{"compound": "ScMoC2", "space_group": "P63/mmc", "method": "r2SCAN with the coupling to phonons", "Sommerfeld coefficient γ in r2SCAN [mJ/(mol K²)]": 27.51}
{"compound": "In5O2", "space_group": "P-3m1", "system": "spin-orbit: if heavy", "method": "r2SCAN with the coupling to phonons", "Sommerfeld coefficient γ in r2SCAN, with any correction for spin-orbit coupling [mJ/(mol K²)]": 10.05}
{"compound": "BeB2O4", "space_group": "Pc", "method": "DFT-HSE06", "calculated least direct gap [eV]": 10.48}
{"compound": "LiTb2Ir2", "space_group": "Immm", "method": "r2SCAN+rVV10", "shear modulus [GPa]": 38, "Young's modulus [GPa]": 100}